[HSE06] O vacancy near the interface of monoclinic-phase HfO2(001) on an amorphous SiO2 layer, layer: amorphous SiO2, distance from interface 2: 0.6 Å, bonded atoms: 1 Hf + 1 Si (remark: one site in one model; a metastable level; not converged with the cell's size; this method missed its lab check): (+2/+1) charge transition level above the VBM of monoclinic HfO2 = 4.05 eV, (+2/+1) trap depth below the conduction band of monoclinic HfO2 (E_C − E_T) = 1.63 eV, thermodynamic charge-state transition energy (+2/+1) measured from the valence band top of amorphous SiO2 = 4.66 eV, CTL (+2/+1) depth below the a-SiO2 CBM = 2.81 eV